At the r²SCAN level, an O atom (bonded to 3 In and 1 Zn; 3.01 Å from the defect) at an O vacancy holding one H (charge -1; as H on metal; the missing O was bonded to 4 In; nearest metals In at 1.7 Å, In at 2.4 Å, In at 2.4 Å, In at 2.8 Å and Zn at 3.4 Å) in amorphous In-Zn-O with In:Zn = 5:1 (remark: such values missed their lab check; a learned potential made the glass; metals trap two of the electrons, and in HSE06 such forms are almost never as stable as charge +1) shows a quadrupole coupling C_Q of ¹⁷O of 2.53 MHz and a field-gradient asymmetry η of 0.27.
According to r²SCAN, an O atom (bonded to 3 Ga; 2.46 Å from the defect) at an O vacancy (charge +2; the missing O was bonded to 3 Ga; nearest metals Ga at 1.9 Å, Ga at 2.2 Å, Ga at 2.6 Å, In at 2.8 Å and Ga at 3.1 Å) in amorphous In-Ga oxide (In:Ga = 1:2) (remark: such values missed their lab check; a learned potential made the glass; includes a lasting rearrangement of the glass) has a quadrupole coupling C_Q of ¹⁷O of 6.28 MHz and a field-gradient asymmetry η of 0.59.
According to HSE06 on r2SCAN geometries, an O atom (neighbours Ga at 1.84 Å (which has 4 O), Ga at 1.92 Å (4 O), In at 2.18 Å (5 O); 3.68 Å from the defect) at an O vacancy holding one H (charge +1; as H on metal; the missing O was bonded to 1 In and 2 Ga; nearest metals In at 1.6 Å, Ga at 1.9 Å, Ga at 3.2 Å, In at 3.2 Å and Ga at 3.3 Å) in amorphous In-Ga oxide (In:Ga = 2:1) (remark: such values missed their lab check; a learned potential made the glass; includes a lasting rearrangement of the glass) has a quadrupole coupling C_Q of ¹⁷O of 5.33 MHz and a field-gradient asymmetry η of 0.41.
At the r2SCAN with semicore states level, an O atom (bonded to 4 In at 2.08 to 2.23 Å) in amorphous In-Zn-O with In:Zn = 2:1 (quenched sample no. 4, free of defects) (remark: such values missed their lab check; a learned potential made the glass) shows a quadrupole coupling C_Q of ¹⁷O of 1.60 MHz.